DFT results

Task: estimate the HSE result for AgBiOS (Pcca).
Answer: calculated direct band gap 2.49 eV

Q: What does HSE give for beryllium tungstate (P-1)?
A: The calculated direct band gap is 5.24 eV, the crystallographic density D_x is 6.76 g/cc and the energy above the convex hull of competing phases is 69 meV/atom.